| Crystal | Symmetry | System | Theory | Result |
|---|---|---|---|---|
| OsAl | Pm-3m, cubic | migration of the Br interstitial, at the highest-energy saddle point for 3D diffusion, Br coordinated by 3 Al and 2 Os | r2SCAN | vibrational quantum of Br for the lower of two modes orthogonal to the reaction coordinate (rigid host) 37 meV; ħω of Br (stiffer of two modes perpendicular to the path, fixed host) 40 meV |
| TaN | P-6m2, hexagonal | migration of the Br interstitial, Br substitutional on a N site by kick-out in the ground state, highest saddle of [001] migration, Br coordinated by 3 N + 6 Ta | r2SCAN | vibrational quantum of Br for the lower of two modes orthogonal to the reaction coordinate (rigid host) 46 meV; ħω of Br (stiffer of two modes perpendicular to the path, fixed host) 49 meV |
| TiAlN2 | I41/amd, tetragonal | bromine trapped by the titanium vacancy, Br coordinated by 6 N + 3 Ti + 1 Al, one Al relocated to an Ti site | r2SCAN | ħω_min of the three Br normal modes (frozen host) 29 meV; ħω_2 of Br in the frozen host (ω1 ≤ ω2 ≤ ω3) 30 meV; vibrational quantum hν of Br in a rigid host (stiffest of three modes) 36 meV |